First-principles data

Task: estimate the r²SCAN+U result for K5Ti3F14 (P4/mnc).
Answer: formation energy from the elements -3.46 eV atom⁻¹